cubic Sc3MgN (Pm-3m), (210) surface plane by r2SCAN => work function 3.01 eV
orthorhombic magnesium silicon nitride (Pna21) by Boltzmann equation in r²SCAN+rVV10 => share of the lattice thermal conductivity that is tunnelling between modes at 300 K by the Boltzmann equation in r2SCAN 0.52 %, ratio of the best direction's lattice thermal conductivity to the worst's at 300 K by the Boltzmann equation in r2SCAN 1.15, lattice thermal conductivity in its worst direction at 300 K by the Boltzmann equation in r2SCAN 54.50 W/(m K), mean width of the phonons, as a share of their frequency, at 300 K by the Boltzmann equation in r2SCAN 0.40 %, mean lattice thermal conductivity at 300 K by the Boltzmann equation in r2SCAN 59.58 W/(m K) [observed: thermal conductivity = 23 W/(m K) (ceramic, 300 K)]
tetragonal Sc3TaCo4 (P4/mmm) by r2SCAN (remark: the magnetic order is undecided) => largest atomic moment 1.28 μB, magnetisation 0.22 T, size of the spin polarisation at Fermi level 65 %, lead of parallel spins over the best other order 0.0 meV per magnetic atom
cubic Sc4C3 (I-43d), temperature: 900, bands: hse06, carriers: electrons, doping: 19 by r²SCAN's bands fitted to HSE06's (with spin-orbit coupling) => band gap of the bands used, in HSE06 with spin-orbit coupling 0.97 eV